{"compound": "the reaction N2H4* + Cl* → NH2NH* + HCl* on Mo(110) precovered with 5.3 Cl per nm²", "system": "1.12 nm² cell", "method": "harmonic transition-state theory on r2SCAN+rVV10//rev-vdW-DF2", "remark": "the same calculation in rev-vdW-DF2 missed its lab check on clean surfaces' barriers; the layer rearranges into a higher form than its reference, and a lower one may exist", "log10 of the forward rate constant in s⁻¹ (200 °C, per site at unit coverages)": -0.6, "log10 of the forward rate constant in s⁻¹ (300 °C, per site at unit coverages)": 1.9, "log10 of the forward rate constant in s⁻¹ (400 °C, per site at unit coverages)": 3.7}
{"compound": "surface reaction CCHC(C)O_ads → CCHCC_ads + O_ads on single-crystal Ru(10-11)", "method": "harmonic transition-state theory on optB88-vdW//rev-vdW-DF2", "remark": "the same calculation in rev-vdW-DF2 missed its lab check on barriers", "log10 of the forward rate constant in s⁻¹ (200 °C)": 0.8, "log10 of the forward rate constant in s⁻¹ (300 °C)": 2.9, "log10 of the forward rate constant in s⁻¹ (400 °C)": 4.4, "log10 of the backward rate constant in s⁻¹ (300 °C, per site at unit coverages)": -1.2}